Simulation summary

[r2SCAN] Hf6Ge (space group No. 45): mass per unit volume = 12.85 g/cm^3, decomposition energy (negative if stable) = 60 meV/atom, cohesion energy = 6.25 eV/atom, electronic DOS g(EF) = 0.66 per eV per atom
[r2SCAN+rVV10] BiNi2MoO4NF2 (space group Cm): mass per unit volume = 6.82 g/cm^3, decomposition energy (negative if stable) = 226 meV/atom, cohesion energy = 4.74 eV/atom